Computed values

## interstitial N at the Σ5 (310)[001] symmetric tilt grain boundary in fcc Cu, one N atom per 0.20 nm² of boundary, pulled along its normal at 0 K with the lateral lattice held, 40-site bicrystal 3.6 Å across at its narrowest with boundaries 12 Å apart
DFT-PBEsol results
remark: not checked against measurements
gain in theoretical tensile strength over the clean boundary (negative if weakened): -22.5 %